Simulation summary

Compound & Symmetry & Case & Theory & Result \\
\hline
trigonal CaPdTeO$_{6}$(10-12) & P-31c, trigonal & terminated by 2 O over 2 O and PdTe & r2SCAN & filled surface states above valence top 1.33 eV; empty surface states below conduction bottom 0.27 eV; tensile surface stress averaged over directions 0.7 N/m \\
monoclinic V(PO$_{4}$)F(11-1) & C2/c, monoclinic & terminated by a half-occupied layer of O over P, a half-occupied layer of O and 2 O & r2SCAN+U & filled surface states above valence top 0.34 eV; tensile surface stress averaged over directions 0.6 N/m \\
strontium sulfoapatite (Sr$_{10}$(PO$_{4}$)$_{6}$S) & - & (01-11) face, terminated by O over Sr and O & r2SCAN & filled surface states above valence top 0.23 eV; empty surface states below conduction bottom 0.60 eV; tensile surface stress averaged over directions -0.1 N/m \\
Rh2O3(II)-type Al$_{2}$O$_{3}$(001) & - & terminated by a half-occupied layer of O over O and Al & r2SCAN & filled surface states above valence top 1.26 eV; empty surface states below conduction bottom 1.11 eV; tensile surface stress averaged over directions 1.4 N/m \\
monoclinic Ba$_{2}$Ca(HPO$_{4}$)$_{2}$(H$_{2}$PO$_{4}$)$_{2}$(010) & P2$_{1}$/c, monoclinic & terminated by H over O, O, PO and H & r2SCAN & filled surface states above valence top 0.26 eV; empty surface states below conduction bottom 0.22 eV; tensile surface stress averaged over directions 0.4 N/m \\
cubic ordered Mg$_{0.75}$Zn$_{0.25}$O(210) & P-43m, cubic & terminated by a half-occupied layer of Mg over 2 O & r2SCAN & filled surface states above valence top 0.62 eV; empty surface states below conduction bottom 0.12 eV; tensile surface stress averaged over directions 1.0 N/m \\
delafossite CuRhO2 & R-3m & (01-15) surface, ending in half a plane of Cu over RhO2 & r2SCAN & filled surface states above valence top 0.18 eV; empty surface states below conduction bottom 0.19 eV; tensile surface stress averaged over directions 0.9 N/m \\
Cs3HgCl5 & Pnma & (011) surface, ending in Cl over Cl and Cs & r2SCAN+rVV10 & filled surface states above valence top 0.48 eV; tensile surface stress averaged over directions -0.1 N/m \\
CaBi2F12 & P-1 & (010) surface, ending in 2 F over Bi, 4 F and Ca & r2SCAN+rVV10 & filled surface states above valence top 0.59 eV; tensile surface stress averaged over directions -0.1 N/m \\
defect chalcopyrite ZnGa$_{2}$Se$_{4}$(100) & I-4, tetragonal & terminated by a half-occupied layer of Se over ZnGa$_{2}$ & r2SCAN & filled surface states above valence top 0.65 eV; tensile surface stress averaged over directions 0.0 N/m \\
rhombohedral KScO$_{2}$(10-11) & R-3m, rhombohedral & terminated by a half-occupied layer of K over O & r2SCAN & filled surface states above valence top 0.16 eV; tensile surface stress averaged over directions 0.5 N/m \\
triclinic K$_{2}$S$_{2}$O$_{8}$(010) & P-1, triclinic & terminated by O over K & r2SCAN & filled surface states above valence top 0.37 eV; tensile surface stress averaged over directions 0.4 N/m \\